{"formula": "(100)-oriented UIr2Si2 surface", "sg": "P4/nmm, tetragonal", "case": "slab thickness = 4.1 Å", "xc": "PBEsol+SOC", "remark": "not the ground state", "electron work function [eV]": 3.7}
{"formula": "(010)-oriented Au3GaSn surface", "sg": "P21/m, monoclinic", "case": "slab thickness = 6.3 Å", "xc": "PBEsol", "electron work function [eV]": 4.7}
{"formula": "(11-20)-oriented LaPdCuGa surface", "sg": "R3m, rhombohedral", "case": "slab thickness = 6.5 Å", "xc": "HSE12s", "electron work function [eV]": 3.4}
{"formula": "Ta5Ru", "sg": "P4/mmm", "case": "(110) surface, 4.5 Å film", "xc": "MS-PBEl", "electron work function [eV]": 4.4}
{"formula": "B19 WIr", "sg": "Pmma", "case": "(001) surface, 4.8 Å film", "xc": "r2SCAN", "electron work function [eV]": 5.1}
{"formula": "ZrTaC2", "case": "(010) film, about 9 Å thick", "xc": "GAM", "electron work function [eV]": 3.4}
{"formula": "Y3PtPd2In3", "sg": "P-62m", "case": "(10-10) surface, 19.7 Å film", "xc": "HSE06", "electron work function [eV]": 3.4}
{"formula": "(0001)-oriented FeRh4Si2 surface", "sg": "R-3m, rhombohedral", "case": "slab thickness = 19.9 Å", "xc": "SOGGA", "electron work function [eV]": 4.4}
{"formula": "BaRu2As2", "case": "(101)-cut slab, approximately 8 Å thick, indexed in the ordered unit cell, with Sb on the outermost As sites", "xc": "WC", "electron work function [eV]": 4.4}
{"formula": "Au3Ag4Sn2", "sg": "C2/m", "case": "(100) surface, 8.9 Å film", "xc": "r2SCAN+SOC", "electron work function [eV]": 4.5}
{"formula": "(101)-oriented Sc2Rh4Pt2B surface", "sg": "I4/mmm, tetragonal", "case": "slab thickness = 4.6 Å", "xc": "HSE06", "electron work function [eV]": 4.7}
{"formula": "(100)-oriented LaGa3 surface", "sg": "C2/m, monoclinic", "case": "slab thickness = 10.9 Å", "xc": "LDA", "electron work function [eV]": 4.0}